Calculated properties

| formula | space group | functional | remark | formation energy [eV/atom] |
|---|---|---|---|---|
| Ga5AlSb6 | C222 | PBE+D3(BJ) | doubtful: it includes the strain energy of another functional's geometry | -0.11 |
| ordered Si₀.₅Ge₀.₅ | Iba2, No. 45 | r2SCAN | doubtful: it includes the strain energy of another functional's geometry | 0.20 |